We ran RPBE ΔSCF on r²SCAN+rVV10 geometries on a surface W atom (bonded to 10 W, and to Cl and Zr of the adsorbate; 0.1 Å above the adsorbate-free surface's top heavy atom; one of 4 alike) beside intact adsorbed ZrCl4 on bare W(110) (coverage 0.88 per nm²) (remark: its lab check passed, but had no case like this; partly dissociated, with a bond stretched by over 18%) and found that its EB(W 4f7/2) (EF = 0, calibrated to one experimental line) is 31.26 eV and its W 4f7/2 relative binding energy (substrate line set to zero) is -0.13 eV. We ran HSE06 ΔSCF on r²SCAN+rVV10 geometries on a W atom (in F5W; bonded to 5 F, and to O of the surface) of reacted WF6 (split into F5OW (with O from the slab, with no bond to the surface) and F (on Mg)) on hydroxylated MgO(111), with 13.1 bridging OH per nm² (coverage 1.09 per nm²) (remark: its lab check passed, but had no case like this; its calibration, in a metal, may not carry over; other products may be lower; less sure, as electrons probably drifted into a level that the hole pulls down; less sure for a transition metal in a compound) and found that its W 4f7/2 binding energy (referenced to the vacuum level of the adsorbate-free surface, calibrated to one measured line) is 40.26 eV. When a W atom (in F5W; bonded to 5 F, and to O of the surface) of the adsorbed product of the step O-H* + WF6 → O-WF5* + HF on dimer-reconstructed Si₀.₅Ge₀.₅(100) bearing OH on Si and H on Ge in all dimers, in an alternating left-right pattern along the row (surface coverage 0.82 nm⁻²) is calculated with PBEsol ΔSCF on r²SCAN+rVV10 geometries (remark: its lab check passed, but had no case like this; one random arrangement of the alloy; its calibration, in a metal, may not carry over; the product may have lower forms; less sure, as electrons probably drifted into a level that the hole pulls down; functionals disagree widely; less sure for a transition metal in a compound), the W 4f7/2 binding energy (referenced to the vacuum level of the adsorbate-free surface, calibrated to one measured line) is 39.64 eV. When a W atom (bonded to 1 H at 1.86 Å and 10 W at 2.69 to 3.28 Å; bonded to the added H; 3.1 Å into the electrode from the electrode's outer plane that the polarization points towards) at interstitial H (3.1 Å into the electrode from the electrode's outer plane that the polarization points away from) in a stack of orthorhombic Hf₀.₅Zr₀.₅O₂ film between (001)-oriented tungsten electrodes, with 6.0 extra oxygen atoms per square nanometer is calculated with LAK ΔSCF on r²SCAN geometries (remark: atoms' shifts narrowly missed their lab check; one small model of the interface; the stack has a lower, rebuilt form), the W 4f7/2 core-electron binding energy (CEBE) from the Fermi level, with one-line calibration to experiment is 31.19 eV and the W 4f core-level shift relative to the mean binding energy inside the defect-free electrode is 0.15 eV. When a W atom (in C5O5W; bonded to 5 C, and to O of the surface) of the adsorbed product of the step W(CO)6 → W(CO)5* + CO on (0001)-oriented α-Al₂O₃ with its surface hydroxylated to 15.3 bridging OH per nm² (surface coverage 0.73 nm⁻²) is calculated with r²SCAN ΔSCF on r²SCAN+rVV10 geometries (remark: its lab check passed, but had no case like this; its calibration, in a metal, may not carry over; the product may have lower forms; less sure for a transition metal in a compound), the W 4f7/2 binding energy (referenced to the vacuum level of the adsorbate-free surface, calibrated to one measured line) is 36.11 eV. We ran PBEsol ΔSCF on r²SCAN+rVV10 geometries on a W atom (bonded to 6 F, and to 2 O of the surface) of intact adsorbed WF6 on hydroxylated monoclinic ZrO₂(1̄11) surface (4.5 bridging OH/nm²) (surface coverage 0.75 nm⁻²) (remark: its lab check passed, but had no case like this; its calibration, in a metal, may not carry over; a bond of the surface opens; less sure, as electrons probably drifted into a level that the hole pulls down; functionals disagree widely; less sure for a transition metal in a compound) and found that its W 4f7/2 binding energy (referenced to the vacuum level of the adsorbate-free surface, calibrated to one measured line) is 41.46 eV. When a W atom (in Cl4W; bonded to 4 Cl, and to 3 Pt of the surface) of the adsorbed product of the step WCl5 → WCl4* + Cl* on Pt(111) (clean surface) (surface coverage 0.94 nm⁻²) is calculated with PBEsol ΔSCF on r²SCAN+rVV10 geometries (remark: its lab check passed, but had no case like this; the program warned about the relaxation's electronic state; its calibration, in a metal, may not carry over; the product may have lower forms; less sure for a transition metal in a compound), the EB(W 4f7/2) (EF = 0, calibrated to one experimental line) is 32.91 eV. When a W atom (in F4W; bonded to 4 F, and to N and 2 Ti of the surface) of the adsorbed product of the step WF5* → WF4* + F* (earlier: WF6 dissociates at its bond to F) on bare, unpassivated (100) TiN (surface coverage 0.86 nm⁻²) is calculated with PBEsol ΔSCF on r²SCAN+rVV10 geometries (remark: its lab check passed, but had no case like this; its calibration, in a metal, may not carry over; the product may have lower forms; less sure for a transition metal in a compound), the EB(W 4f7/2) (EF = 0, calibrated to one experimental line) is 32.26 eV. We ran RPBE ΔSCF on r²SCAN+rVV10 geometries on a W atom (bonded to 5 Cl, and to 2 Si and 2 Ni of the surface) of intact adsorbed WCl5 on bare Pnma-NiSi(010) (shortest cell edge along b) (surface coverage 0.89 nm⁻²) (remark: its lab check passed, but had no case like this; the thin slab distorts; the surface is metastable, as it has a lower form; its calibration, in a metal, may not carry over; at best metastable, as a reacted form is lower; about the mean of a spin-split line; less sure for a transition metal in a compound) and found that its EB(W 4f7/2) (EF = 0, calibrated to one experimental line) is 31.98 eV.